Calculated properties

Calculations on ZnAgTb2 (P4/mmm) with PBEsol, harmonic yield a mean force constant of Zn (PBEsol) of 51 N/m.